{"compound": "a-InGaZnO₄ obtained at a quenching rate of 270 K ps⁻¹", "system": "In atom (bonded to 5 O; 2.84 Å from the defect) at interstitial H (charge -1; as a hydroxyl; nearest metals Zn at 2.4 Å, Zn at 2.5 Å, In at 2.7 Å, In at 2.8 Å and Ga at 3.2 Å)", "method": "LAK on r²SCAN geometries", "remark": "such values missed their lab check, which had only other elements; a learned potential made the glass; metals trap two of the electrons, and in HSE06 such forms are almost never as stable as charge +1", "quadrupole coupling C_Q of ¹¹⁵In [MHz]": -156}